First-principles data

crystal	case	method	remark	result
polar orthorhombic (Pca21) HfO2 with Ce on 12.5% of the cation sites	stress-free, one quasi-random Hf28Ce4O64 cell, uniform polarization reversal with the polar and spacer layers swapping roles	r2SCAN+rVV10	not checked against measurements	energy of the polarization-reversed state with respect to the starting state, for a fixed dopant arrangement 6.3 meV per formula unit; ½ΔP on switching, c-axis component 48.8 μC/cm²
AbA BcB AbA polytype of 3-layer WSe₂	stacking listed bottom to top, anions in uppercase	r2SCAN+rVV10	not checked against measurements	site-averaged electrostatic potential difference φ_2 − φ_1 (layers indexed bottom to top) -38.6 mV; interlayer charge transfer (electrons moving from layer 1 up to layer 2) 1.34 ×10¹² cm⁻²; site-averaged electrostatic potential difference φ_3 − φ_2 (layers indexed bottom to top) 38.6 mV; interlayer charge transfer (electrons moving from layer 2 up to layer 3) -1.34 ×10¹² cm⁻²